According to PET-MAD-S 1.6+D3(BJ) (machine-learned potential), CaMg5P4 [P-3m1, #164] (remark: without LO-TO splitting) has an ω_max(Γ) of 369 cm^-1.

At the r²SCAN+rVV10 level, a substitutional antimony impurity at the germanium site (4-fold site) in germanium(II) sulfide [Amm2, #38] (1 in 12) shows an average DOS within approximately ±0.4 eV of the Fermi level of 0.145 states/eV per atom.

At the r²SCAN level, Sn substituting for As in Pt5GaAs [P4/mmm] (1 in 4) shows an average DOS within approximately ±0.4 eV of the Fermi level of 0.288 states/eV per atom.

According to r²SCAN+rVV10, a neutral chromium monovacancy (site 1 of 2) in MnCr2GeSe6 [R3, #146] (30-atom cell) has an average DOS within approximately ±0.4 eV of the Fermi level of 0.351 states/eV per atom, a near-EF spin polarization of 34.84 %, a total spin magnetic moment of the cell of 24.58 Bohr magnetons and a largest local spin magnetic moment μ_spin of 4.055 Bohr magnetons.